First-principles data

ZrIrSi, (100) film, about 13 Å thick, with Ge for the outermost Si by GGA-PBEsol → E_vac − E_F 4.69 eV
W4CoCuAl10 (No. 123) by EAM (force field) → modulus of rigidity (Hill average) 28.74 GPa, Hill Young's modulus E_H 79.97 GPa, elastic stiffness c11 143.4 GPa, elastic stiffness c12 131.2 GPa, elastic stiffness c13 104.7 GPa, elastic stiffness c33 142.1 GPa
Ca2RuGa3 (P63/mmc), (10-10) surface, 9.5 Å film by MS-B86bl (remark: doubtful: it includes the strain energy of another functional's geometry) → surface energy γ 0.81 J/m2
HfNi6Sb (No. 123), neutral antimony vacancy, 32-atom host supercell by HLE17 → density of electronic states g(E) within roughly 0.4 eV on either side of the Fermi level 0.555 states/eV per atom
CaSnS2(001) (No. 129), 11.4 Å thin film by MACE-MPA-0 (machine-learned potential) → surface energy γ 0.13 J/m2
SrCrF4 (I4/mcm), Cl substituting for F, 1 in 16 by HSE → lattice parameter a 5.815 Å, cell length c 11.02 Å, mean distance between the dopant and the closest atom 2.311 Å, volume change per atom 4.345 %
In4Ga2Te3Se3 (No. 8), substitutional antimony on the tellurium site (next to 2 Ga and 1 In), 1/9 substitution by rVV10 → calculated HOMO-LUMO gap 0.000 eV
CoAl3 (P-3m1) by SevenNet-l3i5 (machine-learned potential) → bulk modulus 109 GPa
CdInSbS(11-20) (No. 160), 4.4 Å thin film by GGA-PBEsol → conduction band minimum below the vacuum level 3.44 eV
Mg14YSn (No. 187) by rMS-RPBEl → density of electronic states g(E) within roughly 0.4 eV on either side of the Fermi level 0.502 states/eV per atom
ScHfCoZn(110) (No. 99), 6.7 Å thin film by r²SCAN → average nearest-neighbour interatomic distance 2.687 Å, slab thickness d between the centres of the outermost atoms 4.774 Å, min. internuclear distance 2.532 Å
ScTiAg4(101) (No. 123), 12.8 Å thin film by r²SCAN → surface energy γ 1.61 J/m2